{"compound": "NbWMn2", "space_group": "Fm-3m, No. 225", "method": "HSE06 hybrid DFT", "density of states within about 0.4 eV of the Fermi level [states/eV per atom]": 0.416}
{"compound": "Ba2InSnP", "space_group": "P21/m", "method": "GGA-PBEsol", "energy of formation [eV/atom]": -0.78}